amorphous-phase HfO₂, θ(F) = 6.7 nm⁻², ligand transfer F* + SiHCl(CH3)2 → H* + SiFCl(CH3)2, which hands H to a top Hf atom (originally bonded to 5 F and 1 O), surface area of 1.19 nm² per cell; r²SCAN+rVV10 (remark: one patch of a glass that a learned potential made; the surface is metastable, as it has a lower form); d_H-Hf (new bond, product) 1.82 Å